{"compound": "hexagonal La₂O₃", "system": "point defect F_O", "method": "PBE0", "transition level above valence band (+1/-1) [eV]": 5.42}
{"compound": "Ag1 P2 Sc1 Se6", "space_group": "P3̄1c", "system": "point defect Cl_Se", "method": "HSE06", "transition level above valence band (+1/0) [eV]": 0.97, "transition level below conduction band (+1/0) [eV]": 1.42, "transition level above valence band (0/-1) [eV]": 0.97, "transition level below conduction band (0/-1) [eV]": 1.41}
{"compound": "Li₂HPO₃·H₂O", "space_group": "P2₁/c", "system": "point defect Hᵢ", "method": "DD-RSH-CAM", "transition level above valence band (+1/-1) [eV]": 6.52, "transition level below conduction band (+1/-1) [eV]": 4.34}
{"compound": "As2 Mg1 Sr2", "space_group": "Cmc2₁", "system": "point defect Hᵢ", "method": "HSE06", "transition level above valence band (+1/-1) [eV]": 0.88, "transition level below conduction band (+1/-1) [eV]": 0.97}
{"compound": "Ti3GeO8", "space_group": "C222", "system": "interstitial H", "method": "r2SCAN with HSE06 band edges", "remark": "further charges may be stable", "transition level above valence band (+1/0) [eV]": 3.70, "transition level below conduction band (+1/0) [eV]": 0.26}
{"compound": "Ag1 Ca1 La1 Te3", "space_group": "P2₁/m", "system": "vanadium dopant on a calcium site", "method": "r2SCAN+rVV10 with HSE06 band edges", "remark": "further charges may be stable", "transition level above valence band (+1/0) [eV]": 0.17, "transition level below conduction band (+1/0) [eV]": 1.08}
{"compound": "Ge1 O6 Sr1 Te1", "space_group": "P312", "system": "point defect Te_Ge", "method": "HSE06", "remark": "further charges may be stable", "transition level above valence band (+2/+1) [eV]": 3.12, "transition level below conduction band (+2/+1) [eV]": 2.01, "transition level above valence band (+1/0) [eV]": 3.19, "transition level below conduction band (+1/0) [eV]": 1.94}
{"compound": "Na5Nd4Si4O16F", "space_group": "I-4", "system": "Al on Si's site", "method": "r2SCAN with HSE06 band edges", "remark": "4f levels left out", "transition level above valence band (0/-1) [eV]": 1.33, "transition level below conduction band (0/-1) [eV]": 5.00}